{"formula": "ordered Hf₀.₅Zr₀.₅O₂", "sg": "No. 7", "case": "point defect Ge_Hf, polar orthorhombic phase, Hf and Zr in alternate (001) planes, charge -1, spin 1/2, about C1 symmetry, nucleus: Ge with 3 O at 1.85 to 1.93 Å, part of the defect and with the most spin", "xc": "HSE06", "remark": "this charge is never the stable one", "spin-up minus spin-down electron count in the atom's Voronoi cell [electrons]": 0.473, "integrated s spin density inside the atomic PAW sphere [electrons]": 0.311, "l = 1 component of the spin population in the atom's PAW sphere [electrons]": 0.119}
{"formula": "zinc-blende SiGe", "sg": "F-43m", "case": "vacancy of Si next to interstitial H, an ordered alloy, charge -2, spin 1/2, about Cs symmetry, nucleus: Ge with 4 Si at 2.41 to 2.43 Å, 4.17 Å from the atom with the most spin, mean of 2 alike", "xc": "r2SCAN on HSE06 geometries", "spin-up minus spin-down electron count in the atom's Voronoi cell [electrons]": 0.030}
{"formula": "β-silicon nitride", "sg": "No. 176", "case": "nearest-neighbor Va_N–Al_Si pair, charge -1, spin 1/2, on the N site with 3 Si at a mean 1.73 Å, about Cs symmetry, nucleus: Si with 3 N at 1.76 to 1.78 Å, with the most spin", "xc": "PBEsol on HSE06 geometries", "spin-up minus spin-down electron count in the atom's Voronoi cell [electrons]": 0.279}
{"formula": "4H-silicon carbide", "case": "point defect Cr_Si, 4H polytype, charge +1, spin 1/2, on the hexagonal site of Si, about C1 symmetry, nucleus: Cr with 4 C at 1.89 to 1.90 Å, part of the defect and with the most spin", "xc": "PBEsol on HSE06 geometries", "spin-up minus spin-down electron count in the atom's Voronoi cell [electrons]": 1.042}
{"formula": "sinoite (disilicon dinitride oxide)", "case": "point defect P_Si, charge 0, spin 1/2, about C1 symmetry, nucleus: Si with 1 O at 1.63 Å and 3 N at 1.71 to 1.72 Å, 2.98 Å from the atom with the most spin", "xc": "r2SCAN on HSE06 geometries", "remark": "this charge is never the stable one", "spin-up minus spin-down electron count in the atom's Voronoi cell [electrons]": 0.012}
{"formula": "C", "sg": "Fd-3m", "case": "N on C's site next to interstitial H, charge +1, spin 1/2, about C3v symmetry, nucleus: C with 4 C at 1.51 to 1.55 Å, 4.3 Å from the atom with the most spin, mean of 3 alike", "xc": "r2SCAN on HSE06 geometries", "spin-up minus spin-down electron count in the atom's Voronoi cell [electrons]": 0.005}
{"formula": "α-Al2O3", "sg": "R-3c", "case": "C on O's site next to N on O's site, charge +1, spin 1, about C1 symmetry, nucleus: Al with 4 O at 1.75 to 2.18 Å, 1 N at 1.90 Å and 1 C at 2.02 Å, 2.02 Å from the atom with the most spin", "xc": "DD-PBE0 on HSE06 geometries", "remark": "the ground state is unsure", "spin-up minus spin-down electron count in the atom's Voronoi cell [electrons]": 0.060}
{"formula": "InGaZnO4", "sg": "P2/m", "case": "N on O's site next to a vacancy of O, Ga and Zn ordered in rows, charge 0, spin 1/2, on the O site with 2 Ga and 2 Zn at a mean 1.99 Å and the O site with 2 Ga and 2 Zn at a mean 2.03 Å, about C1 symmetry, nucleus: In with 6 O at 2.14 to 2.22 Å, 3.6 Å from the atom with the most spin", "xc": "DD-PBE0 on HSE06 geometries", "remark": "this charge is never the stable one", "spin-up minus spin-down electron count in the atom's Voronoi cell [electrons]": 0.004}